{"compound": "antimony tetroxide", "space_group": "P2/c", "method": "r²SCAN+D3", "net magnetic moment μ [μB per atom]": 0.00}